Computed values

With RPBE//rev-vdW-DF2, we obtain for CH<sub>2</sub>CHCH(CH<sub>2</sub>)O* → CH<sub>2</sub>CCH(CH<sub>2</sub>)O* + H* on Rh(100) (remark: not checked against measurements) a reaction energy at infinite separation of the adsorbed species of 0.33 eV. With rev-vdW-DF2, we obtain for the reaction CH3N(CH3)CH2CH* → CH3N(CH3)CHCH* + H* on Al-terminated NiAl(100) (remark: not checked against measurements) a reaction energy at infinite separation of the adsorbed species of -0.37 eV. Calculations on the reaction GeCl3* + H* → GeCl2* + HCl(g) (elimination from an adsorbed fragment; the group's Cl leaves with the other site's H) at two bonded surface atoms (Si-GeCl3 and Si-H) on otherwise H-terminated Si(110) (computational cell spanning 1.25 nm^2) with r2SCAN+rVV10 (remark: not checked against measurements) yield a reaction energy to the separated products of 2.19 eV, a reaction energy with the products still adsorbed of 2.04 eV and an energy of desorption of the volatile reaction product of 0.15 eV. With PBE0-D3(BJ) on r2SCAN+rVV10 geometries, we obtain for the reaction Si-C + H2S → Si-SH + H-C of one molecule with one Si-C bond in amorphous SiOCN with 11 at.% H (Si<sub>40</sub>O<sub>40</sub>N<sub>18</sub>C<sub>10</sub>H<sub>14</sub> model) (one 2.03 Å Si–C bond chosen for a low transition state, attacked Si bonded to 1 O, 1 N and 2 C, leaving C bonded to 4 Si at 99°, 115° and 116° to the bond) (remark: the same calculation in r2SCAN+rVV10 missed its lab check on reaction energies; the glass is a bond-switching model) an energy of the product minus that of the free molecule plus the empty glass of 0.16 eV. With optB88-vdW//rev-vdW-DF2, we obtain for CHCC(ads) → CCC(ads) + H(ads) on Si-terminated Mo<sub>5</sub>Si<sub>3</sub>(110) (remark: not checked against measurements) a reaction energy at infinite separation of the adsorbed species of -0.09 eV. Calculations on the dissociation of adsorbed CCHC to adsorbed CHC and C on the Ir(211) surface with atomic oxygen preadsorbed at a coverage of 5.5 nm⁻² (periodic surface cell of 1.09 square nanometres) with optB88-vdW//rev-vdW-DF2 (remark: not checked against measurements) yield a reaction energy at infinite separation of the adsorbed species of -0.48 eV. Calculations on the reaction Cl* + H* → HCl(g) (recombinative desorption) at an adatom and the nearest rest atom (Ge-Cl and Sn-H) on otherwise clean Ge(111)-2×2 with adatoms (1.66 nm² cell) with RPBE//r2SCAN+rVV10 (remark: not checked against measurements) yield a reaction energy to the separated products of 0.55 eV, a ΔE<sub>rxn</sub> (adsorbed products, before desorption) of 0.54 eV and a desorption energy of the volatile product of 0.01 eV. With rev-vdW-DF2, we obtain for Al(C<sub>2</sub>H<sub>5</sub>)<sub>2</sub>F(ads) → Al(C<sub>2</sub>H<sub>5</sub>)<sub>2</sub>(ads) + F(ads) on Al-terminated Ni<sub>2</sub>Al<sub>3</sub>(10-11) (remark: this method puts whole depositions too far uphill) a reaction energy at infinite separation of the adsorbed species of 0.07 eV. With r2SCAN+rVV10//rev-vdW-DF2, we obtain for the loss of one H atom from adsorbed AlH<sub>3</sub>F to the Al/Ru-terminated RuAl(110) surface, leaving AlH<sub>2</sub>F* and H* (remark: this method puts whole depositions too far uphill; the slab's lower magnetic state isn't used) a reaction energy at infinite separation of the adsorbed species of -1.15 eV. Calculations on the surface reaction SiH<sub>2</sub>Cl<sub>2</sub>_ad → SiHCl<sub>2</sub>_ad + H_ad on Si-terminated NiSi<sub>2</sub>(111) in the presence of 15.6 coadsorbed Ni per nm² (periodic surface cell of 1.15 square nanometres) with optB88-vdW//rev-vdW-DF2 (remark: not checked against measurements; an adsorbed state may be short-lived; it may split as it lands) yield a reaction energy at infinite separation of the adsorbed species of 0.23 eV. Calculations on the reaction cyclo[CH(Si)CHCHCHCH]* → (Cp)* + Si* on Ni/Si-terminated NiSi(010) (axes b < a < c) with optB88-vdW//rev-vdW-DF2 (remark: not checked against measurements) yield a reaction energy at infinite separation of the adsorbed species of -0.29 eV. With RPBE//rev-vdW-DF2, we obtain for the loss of one Cl atom from adsorbed SiCl<sub>3</sub>CH<sub>3</sub> to the Co/Si-terminated CoSi<sub>2</sub>(110) surface, leaving SiCl<sub>2</sub>CH<sub>3</sub>* and Cl* (remark: not checked against measurements) a reaction energy at infinite separation of the adsorbed species of -0.33 eV. Calculations on the reaction N2H4(g) → NH2* + NH2* (dissociative adsorption; NH2 goes to the Al adatom and NH2 to the Al rest atom) at an adatom and the nearest rest atom (bare Al and bare Al) on clean AlN(0001) with a 2×2 Al-adatom reconstruction (1.00 nm² simulation cell) with RPBE//r2SCAN+rVV10 (remark: not checked against measurements) yield a product energy referenced to the separated reactants of -4.16 eV. With RPBE//rev-vdW-DF2, we obtain for Ti(CH<sub>3</sub>)Cl<sub>2</sub>(ads) → TiCl<sub>2</sub>(ads) + CH<sub>3</sub>(ads) on mixed-terminated (Si/Ti) Ti<sub>5</sub>Si<sub>3</sub>(0001) (remark: this method puts whole depositions too far uphill; the program warned about an electronic state) a reaction energy at infinite separation of the adsorbed species of -0.50 eV. Calculations on the reaction Cu(cyclo[CH2CH2CHCHCH2CHCHCH])* → Cu* + cyclo[CH2CH2CHCHCH2CHCHCH]* on Al/Cu-terminated θ-CuAl2(101) with rev-vdW-DF2 (remark: this method puts whole depositions too far uphill) yield a reaction energy at infinite separation of the adsorbed species of 0.00 eV. With RPBE//rev-vdW-DF2, we obtain for the elementary step CHCCHCC* → CHCC* + CHC* on CoAl(110) (Al/Co termination) precovered with 6.6 O per nm² (periodic surface cell of 0.91 square nanometres) (remark: not checked against measurements; the layer rearranges into a higher form than its reference, and a lower one may exist) a reaction energy at infinite separation of the adsorbed species of -0.53 eV.